{"formula": "orthorhombic ZrCoNiCu", "sg": "Pmmm", "xc": "SevenNet-0 (machine-learned potential)", "atomic volume [Å³ per atom]": 13.7}
{"formula": "monoclinic I2Br", "sg": "C2", "case": "+1% [100] uniaxial strain", "xc": "r²SCAN+D3(BJ)", "remark": "doubtful", "directionally averaged hole effective mass (harmonic mean) [mₑ]": 0.970}